First-principles data

Hf0.5Zr0.5O2 (polar orthorhombic Pca2₁) doped with Ca on 6.25% of the cation sublattice and charge-balanced by vacancies on 3.12% of O sites, stress-free, one quasi-random Hf15Zr15Ca2O62 cell, uniform polarization reversal with oxygen crossing the cation planes, through Pbcm by r2SCAN+rVV10 (remark: not checked against measurements) → transition-state energy for polarization switching, relative to the initial polar state 142.1 meV per formula unit, reaction energy of polarization switching, E_final − E_initial, without dopant rearrangement 1.4 meV per formula unit, half of the polarisation reversal 2P_s along the c-axis 64.1 μC cm⁻²
amorphous InGaZnO4 (cooled at 270 K/ps), Ga atom (neighbours O at 1.78, 1.84, 1.92 and 1.93 Å; nearest metal Ga at 2.73 Å; 2.01 Å from the defect) at an O vacancy (charge +2; the missing O was bonded to 1 Ga and 2 Zn; nearest metals Ga at 2.0 Å, Ga at 3.0 Å, Zn at 3.0 Å, Zn at 3.0 Å and Ga at 3.1 Å) by HSE06 ΔSCF on r2SCAN geometries (remark: not checked against measurements; a learned potential made the glass; includes a lasting rearrangement of the glass; without the cell's charged background, about 0.2 eV higher per unit of positive charge) → ΔBE(Ga 2p) relative to the Ga mean in the defect-free film 0.82 eV
OSG network (SiCOH) of composition Si22C22O33H66 with as many CH3 groups as silicon atoms, reaction Si-O + HBr → Si-Br + H-O of one molecule with one Si-O bond, at one 1.63 Å bond picked as typical, with the attacked Si bonded to 3 O and 1 C, and the leaving O to 2 Si at an angle of 148° to the bond, in the product by r2SCAN+rVV10 (remark: the glass is a bond-switching model) → net Bader charge of the silicon atom under attack 3.03 e, partial charge (Bader) on the leaving O -1.45 e, Bader charge on the Br atom of the molecule -0.70 e, net Bader charge on the transferring H 0.63 e
antimony-doped wurtzite AlN (4.17% of cation sites), stress-free, one quasi-random Al46Sb2N48 cell, single domain by LDA (remark: not checked against measurements) → e33 piezoelectric coefficient 1.20 C/m2, e31 piezoelectric coefficient -0.52 C/m2, e15 piezoelectric coefficient -0.23 C/m2, effective thin-film piezoelectric coefficient e31,f -0.89 C/m2